Calculated properties

CdPb5Se6 (C2/m, No. 12) / r²SCAN / aggregate compressional wave velocity V_P 3.274 km s⁻¹ / transverse wave speed c_T in a polycrystalline solid 1.792 km s⁻¹ / Debye temperature Θ_D from the average sound velocity 194.9 K
Mg2Hg2Te3Se (Cm, No. 8) / GGA-PBEsol / aggregate compressional wave velocity V_P 3.137 km s⁻¹ / transverse wave speed c_T in a polycrystalline solid 1.495 km s⁻¹ / Debye temperature Θ_D from the average sound velocity 157.6 K
Ti6PdSn (Pm-3, No. 200) / PET-MAD-S 1.6 (machine-learned potential) / aggregate compressional wave velocity V_P 5.403 km s⁻¹ / transverse wave speed c_T in a polycrystalline solid 2.827 km s⁻¹ / Debye temperature Θ_D from the average sound velocity 367.3 K
LaY3O8 (Cm) / GGA-PBEsol / aggregate compressional wave velocity V_P 5.938 km s⁻¹ / transverse wave speed c_T in a polycrystalline solid 3.267 km s⁻¹ / Debye temperature Θ_D from the average sound velocity 459.5 K
MgYPd4 (F-43m, No. 216) / PET-OMat-S (machine-learned potential) / aggregate compressional wave velocity V_P 4.747 km s⁻¹ / transverse wave speed c_T in a polycrystalline solid 2.467 km s⁻¹ / Debye temperature Θ_D from the average sound velocity 313.3 K
CdZn5STe2Se3 (Cm, No. 8) / GGA-PBEsol / aggregate compressional wave velocity V_P 4.056 km s⁻¹ / transverse wave speed c_T in a polycrystalline solid 2.092 km s⁻¹ / Debye temperature Θ_D from the average sound velocity 240.2 K
half-Heusler ZrPdSn / PET-OMAD-S (machine-learned potential) / aggregate compressional wave velocity V_P 4.771 km s⁻¹ / transverse wave speed c_T in a polycrystalline solid 2.461 km s⁻¹ / Debye temperature Θ_D from the average sound velocity 297.9 K
CaLa2Al2 (Cmmm, No. 65) / GGA-PBEsol / aggregate compressional wave velocity V_P 3.648 km s⁻¹ / transverse wave speed c_T in a polycrystalline solid 2.057 km s⁻¹ / Debye temperature Θ_D from the average sound velocity 217.3 K
Hf2Pd3PtAu2 (C222, No. 21) / GGA-PBEsol / aggregate compressional wave velocity V_P 4.437 km s⁻¹ / transverse wave speed c_T in a polycrystalline solid 2.299 km s⁻¹ / Debye temperature Θ_D from the average sound velocity 302.8 K
IrIn2 (Fm-3m, No. 225) / SevenNet-0 (machine-learned potential) / aggregate compressional wave velocity V_P 3.251 km s⁻¹ / transverse wave speed c_T in a polycrystalline solid 1.223 km s⁻¹ / Debye temperature Θ_D from the average sound velocity 147.1 K
MgHfPtZn (F-43m, No. 216) / MACE-MPA-0 (machine-learned potential) / aggregate compressional wave velocity V_P 4.180 km s⁻¹ / transverse wave speed c_T in a polycrystalline solid 2.186 km s⁻¹ / Debye temperature Θ_D from the average sound velocity 281.7 K
Ba2ZrFeO6 (Fm-3m) / PET-OMat-S (machine-learned potential) / aggregate compressional wave velocity V_P 4.780 km s⁻¹ / transverse wave speed c_T in a polycrystalline solid 2.265 km s⁻¹ / Debye temperature Θ_D from the average sound velocity 314.0 K
RbCuAg2TeSe (Cm, No. 8) / LDA / aggregate compressional wave velocity V_P 2.515 km s⁻¹ / transverse wave speed c_T in a polycrystalline solid 1.425 km s⁻¹ / Debye temperature Θ_D from the average sound velocity 154.2 K
In5GaAs2P2Sb2 (C2, No. 5) / GGA-PBEsol / aggregate compressional wave velocity V_P 4.080 km s⁻¹ / transverse wave speed c_T in a polycrystalline solid 2.195 km s⁻¹ / Debye temperature Θ_D from the average sound velocity 239.7 K
Lu2AsPO8 (I-4m2, No. 119) / r²SCAN / aggregate compressional wave velocity V_P 6.162 km s⁻¹ / transverse wave speed c_T in a polycrystalline solid 3.286 km s⁻¹ / Debye temperature Θ_D from the average sound velocity 475.9 K
NiPt3Al8 (Pm-3m, No. 221) / HSE06 / aggregate compressional wave velocity V_P 5.212 km s⁻¹ / transverse wave speed c_T in a polycrystalline solid 2.518 km s⁻¹ / Debye temperature Θ_D from the average sound velocity 330.3 K